Simulation summary

non-crystalline In–Ga–Zn oxide with [In]:[Ga]:[Zn] = 2:3:1, Ga atom (neighbours O at 1.80, 1.81, 1.89 and 1.90 Å; nearest metal Ga at 3.02 Å; 3.24 Å from the defect) at interstitial H (charge +1; as a hydroxyl; nearest metals Ga at 2.6 Å, In at 2.7 Å, In at 2.7 Å, Zn at 3.2 Å and Ga at 3.2 Å)
functional: LAK ΔSCF on r²SCAN geometries
remark: not checked against measurements; a learned potential made the glass; includes a lasting rearrangement of the glass; without the cell's charged background, about 0.2 eV higher per unit of positive charge
core-level Ga 2p binding-energy shift (relative to its element's mean in the defect-free film): 0.66 eV

HfZrO4 (space group Pc), F on O's site next to interstitial H, on the O site with 1 Hf + 2 Zr neighbours at a mean 2.11 Å, net spin 1 μB at charge +1 and 0 μB at charge 0, in a metastable form at charge 0
functional: DD-r²SCAN
remark: one charge is never the lowest (negative U); from an extrapolated curve; such barriers missed their lab check, and real ones can be far lower
classical capture barrier from the configuration-coordinate curves (electron capture at charge +1): 0.06 eV
Marcus capture barrier (electron capture at charge +1): 0.06 eV

theta-Al2O3 (space group C2/m), Mg on Al's site next to Mg on Al's site, charge 0, spin 1, on the Al site with 6 O at a mean 1.93 Å and the Al site with 6 O at a mean 1.93 Å, about Ci symmetry
functional: PBEsol on HSE06 geometries
net spin on all the Al atoms: -0.02 electrons
net spin on all the Mg atoms: -0.01 electrons
net spin on all the O atoms: 2.03 electrons

freestanding ZrO₂ membrane with (100) faces and 6 cation layers, derived from the polar oIII polymorph (Pca2_1), polar axis c, with 1 × (3 O replaced by 2 N) on each face per 26 Å² cell
functional: r²SCAN+rVV10
remark: not checked against measurements
surface stress along the cell's 5.06 Å edge (positive if tensile): -2.69 N/m
surface stress perpendicular to the cell's 5.06 Å edge (positive if tensile): -1.60 N/m
magnitude of the shear surface stress along the cell's 5.06 Å edge: 4.55 N/m